DFT results

When the reaction N-AlEt2* + NH2 → N-AlEt(CH2CH2)* + NH3 (hydrogen abstraction by a radical; following N-H* + AlEt3 → N-AlEt2* + C2H6; the grafted Al is bonded to one N and one NH2 of the surface) on (101̄0)-oriented AlN functionalized with a single NH₂ at every surface Al site and a single H at every surface N site (simulation box cross-sectional area: 0.93 nm2) is calculated with r²SCAN+rVV10, the saddle-point distance R(N···H) of the bond formed in the reaction is 1.49 Å, the TS bond length of the scissile C-H bond is 1.21 Å and the lower limit for the imaginary reaction-coordinate frequency of the activated complex is 535 1/cm.